* copper vanadium selenide (No. 215), neutral vacancy on the Se sublattice, Se-rich chemical potentials: r2SCAN+rVV10 ΔEf 3.61 eV
* lanthanum monosulphide(221) (No. 221): DFT (r2SCAN) surface formation energy 0.84 J/m²
* zirconium nitride fluoride (No. 14): hybrid DFT (HSE06) calculated direct band gap 3.77 eV
* LiSiBO4 (No. 7), neutral vacancy on the Si sublattice: DFT (r2SCAN) change in total supercell magnetisation on introducing a vacancy 0.00 μ_B
* PbNi2Nd4Sb3 (No. 160): DFT (r2SCAN) (remark: 4f moments left out) magnetic moment 0.00 μB per atom
* NbCuTe2 (No. 186): r2SCAN+rVV10 calculated density 7.46 g cm⁻³, E_hull (compound itself excluded from the hull) 85 meV/atom, energy of cohesion 4.30 eV per atom
* Re2TaSi2 (No. 139): DFT (r2SCAN) calculated density 14.24 g cm⁻³, E_hull (compound itself excluded from the hull) 12 meV/atom, energy of cohesion 6.93 eV per atom, electronic DOS g(EF) 0.34 per eV per atom
* solid solution of 43% Si in Ge grown at 500 °C and containing 10^19.62 Ga dopant atoms per cm³: VASP (PBEsol with hybrid band edges) base-10 logarithm of the hole concentration per cm³ 19.62, acceptor level measured from the valence-band edge 0.0232 eV, log₁₀ of the concentration of compensating charges in cm⁻³ 12.32, dopant chemical potential relative to saturation 0.0322 eV
* Tl3SeBr (No. 63): hybrid DFT (HSE06) calculated direct band gap 0.91 eV
* MgAg2Br4 (No. 227): DFT (PBEsol) E_form -0.73 eV per atom
* low quartz (SiO2) incorporating an additional 2 B and 3 O (defect charge −2, geometry 416804): our DFT code (PBEsol) E_rel (start = 0) -2.36 eV
* AlSb, doped with 10^20.1 cm⁻³ Hg, grown at 900 °C with anion share 0.75: VASP (PBEsol) base-10 logarithm of the hole concentration per cm³ 20.10, dopant chemical potential relative to saturation 0.0781 eV
* OsPrGe (No. 129): DFT (r2SCAN) E_form -0.50 eV per atom
* FeCoAlSi (F-43m), (110) surface: RPBE adsorption energy of atomic hydrogen at the GGA-RPBE level -0.45 eV, CH3 adsorption energy (RPBE) 0.82 eV, RPBE adsorption energy of H relative to that of CH3 -1.27 eV
* GaAs with dopant densities of 10^20.7 cm⁻³ for Zn and 10^17.6 cm⁻³ for S after growth at 1000 °C with anion share 0.48: our DFT code (r2SCAN) base-10 logarithm of the hole concentration per cm³ 20.70, log10 concentration at the solubility limit (at./cm³) 20.75
* PtReSc2 (No. 225): r2SCAN+rVV10 E_form -0.60 eV per atom